Calculated properties

DFT (r2SCAN) predicts that AlNb4Ta5 (No. 12) has a plasma frequency of 3.22 eV, a rms Fermi velocity of 2.74 ×10⁵ m/s, a resistivity times mean free path of 14.6 ×10⁻¹⁶ Ω m², a lowest plasma frequency of 2.84 eV, a highest plasma frequency of 3.65 eV and a resistivity times mean free path along best axis of 11.7 ×10⁻¹⁶ Ω m².
r2SCAN+rVV10 gives C15H19NO2 (No. 2) an electrons per atom (filled shells, N 2p) of 3.4 and a band centre from the valence band top (filled shells, N 2p) of -4.75 eV.